With EAM (force field), we obtain for B11 ZrAg (-1% (100) biaxial strain) a frequency of the lowest Γ-point optical mode (negative values denote imaginary frequencies) of 115.3 1/cm.

Calculations on ordered Cd0.5Zn0.5Se [P3m1] (-0.5% (0001) biaxial strain) with Stillinger-Weber (force field) yield a frequency of the lowest Γ-point optical mode (negative values denote imaginary frequencies) of 74.15 1/cm.

With PET-OMAD-S (machine-learned potential), we obtain for In3GaSb2P2 [Cmm2] a frequency of the lowest Γ-point optical mode (negative values denote imaginary frequencies) of 41.08 1/cm.

With r2SCAN+rVV10, we obtain for WMoS2Se2 [P3m1] (+1% biaxial strain in the (0001) plane) a frequency of the lowest Γ-point optical mode (negative values denote imaginary frequencies) of 15.94 1/cm.

With SevenNet-0+D3(BJ) (machine-learned potential), we obtain for magnesium silicon nitride [P3m1] (under 12 GPa pressure) a frequency of the lowest Γ-point optical mode (negative values denote imaginary frequencies) of 174.2 1/cm.

With PET-MAD-S 1.6 (machine-learned potential), we obtain for Ir2Pd [I4/mmm] (uniaxially strained by -4.5% along [001]) a frequency of the lowest Γ-point optical mode (negative values denote imaginary frequencies) of 130.4 1/cm.

Calculations on ordered ZnSe0.5Te0.5 [P3m1] with PBEsol yield a frequency of the lowest Γ-point optical mode (negative values denote imaginary frequencies) of 39.87 1/cm.

Calculations on In2GaPAs2 [P-4m2] with PET-MAD-S 1.6+D3(BJ) (machine-learned potential) yield a frequency of the lowest Γ-point optical mode (negative values denote imaginary frequencies) of 42.37 1/cm.

Calculations on Sc2GaAlN4 [P3m1] with PET-OMAD-S+D3(BJ) (machine-learned potential) yield a frequency of the lowest Γ-point optical mode (negative values denote imaginary frequencies) of 101.6 1/cm.

Calculations on Ta2Cl [C2/m] with PET-MAD-S 1.6 (machine-learned potential) yield a frequency of the lowest Γ-point optical mode (negative values denote imaginary frequencies) of -82.49 1/cm.

With EAM (force field), we obtain for Fe3AuNi8 [Pmmm] a frequency of the lowest Γ-point optical mode (negative values denote imaginary frequencies) of 81.80 1/cm.

With SevenNet-l3i5 (machine-learned potential), we obtain for SrHfP2 [R-3m] a frequency of the lowest Γ-point optical mode (negative values denote imaginary frequencies) of 79.14 1/cm.